First-principles data

crystal  symmetry  system  theory  remark  energy relative to the P63/mmc structure [meV/atom]
C  R-3m  started as R-3m (form 1)  optB88-vdW  -  5.80
BN  P-6m2  -  GGA-PBEsol  doubtful: it includes the strain energy of another functional's geometry  -1.36